We ran r2SCANh on an ultrathin sheet of InCr₃O₄Cl₄ (space group Pmm2) (2-layer stack) and found that its net magnetic moment is 0.75 μB/atom.
We ran LDA on the (110) surface of CoAgAl2 (space group P4/mmm) (8.1 Å film) and found that its net magnetic moment is 0.00 μB/atom.
When FeWCoNi (space group Cmme) is calculated with LAK, the net magnetic moment is 0.65 μB/atom.
We ran rev-vdW-DF2 on MnZnBr₄ (space group P2/m) and found that its net magnetic moment is 0.83 μB/atom.
We ran PBE on a (110) film of NiFe (about 10 Å thick, with Ru for the outermost Fe) and found that its net magnetic moment is 1.32 μB/atom.
When CoNb₂O₆ (space group C2/m) is calculated with PBEsol, the net magnetic moment is 0.33 μB/atom.
We ran r2SCAN on a (001)-oriented surface of RuCo₄ (space group C2/m) (slab thickness = 10.5 Å) and found that its net magnetic moment is 1.63 μB/atom.
We ran PBEsol on a (110)-oriented surface of CsCl-type NiMn (slab thickness = 8.1 Å) and found that its net magnetic moment is 2.15 μB/atom.